DFT results

Crystal & Space group & Theory & Modulus of rigidity [GPa] & Tensile modulus [GPa] & Transverse contraction ratio & Density [g/cm³] & Inverse volume compressibility [GPa] & Universal elastic anisotropy index & lab value \\
\hline
monoclinic LaBr$_2$Cl & P2$_1$/m & r2SCAN+rVV10 & 17.9 & 45.8 & 0.28 & 4.75 & 33.5 & 0.81 & - \\
tetragonal Mg$_5$Ag$_4$Bi & P4/mmm & r2SCAN & 17.0 & 46.8 & 0.38 & 6.40 & 62.3 & 1.2 & - \\
cubic BaCu$_3$Se$_3$ & Pm$\bar{3}$n & r2SCAN & 7.1 & 20.6 & 0.45 & 6.03 & 65.6 & 0.41 & - \\
triclinic CaFeF$_6$ & P$\bar{1}$ & r2SCAN+U & 15.2 & 35.5 & 0.17 & 3.16 & 13.9 & 11 & - \\
orthorhombic ScHfNi$_2$Ga$_4$ & Amm2 & r2SCAN & 81.4 & 204 & 0.25 & 8.53 & 136 & 0.55 & - \\
tetragonal CaMg$_8$Rh$_4$ & I4/mmm & r2SCAN & 33.2 & 87.2 & 0.31 & 4.47 & 78.0 & 0.94 & - \\
Bi8Se9 & R-3m & r2SCAN+rVV10 & 19.9 & 50.2 & 0.26 & 7.82 & 31.6 & 1.8 & - \\
orthorhombic Ti$_2$NbGa & Cmcm & r2SCAN & 64.2 & 167 & 0.30 & 6.55 & 138 & 0.09 & - \\
cubic AuInSn & F$\bar{4}$3m & r2SCAN & 17.5 & 48.7 & 0.39 & 9.77 & 72.9 & 0.00 & - \\
CsLiF2 & C2/c & r2SCAN & 11.8 & 31.5 & 0.34 & 4.17 & 31.9 & 1.4 & - \\
calcite-type cobalt carbonate & - & r2SCAN+U & 61.5 & 160 & 0.30 & 4.22 & 128 & 0.63 & density 4.13 g/cm³ (given as relative density), bulk modulus 125 GPa \\
tetragonal BaCaSi & P4/nmm & r2SCAN & 17.8 & 45.0 & 0.27 & 3.37 & 32.0 & 0.60 & - \\